We ran r²SCAN+rVV10 on a top Ni atom (originally bonded to 5 Cl) carrying 1 SMe2 on (10-14) surface of NiCl<sub>2</sub> (1.44 nm² surface cell) and found that its atomic charge of Ni from Bader analysis is 1.07 e, its overall QTAIM (Bader) charge of the ligands is 0.18 e, its outward relaxation of the Ni atom is 0.25 angstrom, its shortest Ni–surface bond length is 2.36 angstrom and its number of bonds still linking the Ni atom to the surface is 5.